Computed values

compound  system  method  remark  result
*CH₂CO + *O → *CHCO + *OH on Rh(111)  -  harmonic transition-state theory on r²SCAN+rVV10//rev-vdW-DF2  the same calculation in rev-vdW-DF2 missed its lab check on barriers; a lower path, on which other bonds change too, may exist; the slab's lower magnetic state isn't used  log10 of the forward rate constant in s⁻¹ (200 °C, per site at unit coverages) -0.9; log10 of the forward rate constant in s⁻¹ (300 °C, per site at unit coverages) 1.7; log10 of the forward rate constant in s⁻¹ (400 °C, per site at unit coverages) 3.5; log10 of the backward rate constant in s⁻¹ (300 °C, per site at unit coverages) 1.7
Me-amd* + CH₃OH* → HMe-amd* + CH₃O* on the Ir(111) surface  HMe-amd: N,N'-dimethylacetamidine, Me-amd: N,N'-dimethylacetamidinate  harmonic transition-state theory on optB88-vdW//rev-vdW-DF2  the same calculation in rev-vdW-DF2 missed its lab check on barriers  log10 of the forward rate constant in s⁻¹ (200 °C, per site at unit coverages) 7.1; log10 of the forward rate constant in s⁻¹ (300 °C, per site at unit coverages) 7.8; log10 of the forward rate constant in s⁻¹ (400 °C, per site at unit coverages) 8.4